First-principles data

SCAN run on InBSb2 (R3m) finished: calculated band gap = 0.0 eV